DFT results

[SevenNet-l3i5 (machine-learned potential)] Sc2Ga2SbN5 (space group I-4m2): formation energy = -0.68 eV per atom
[GGA-PBEsol] tetragonal KBaI3 (space group P4/mbm) (remark: doubtful: it includes the strain energy of another functional's geometry): formation energy = -1.75 eV per atom
[GGA-PBEsol] tetragonal ordered Sr0.5Ca0.5 (space group P4/mmm): formation energy = 0.02 eV per atom
[MACE-MPA-0 (machine-learned potential)] Sn3Si4C5Ge2 (space group Cm): formation energy = 0.30 eV per atom